Calculated properties

Pt4Ru4Mo4W3Ta in Immm, no. 71 / DFT-r2SCAN / mean distance from Ta to its 12 nearest neighbours 2.792 Å
Ir12Fe2CrTa in Pmm2, no. 25 / DFT-r2SCAN (remark: not the ground state) / mean distance from Ta to its 12 nearest neighbours 2.737 Å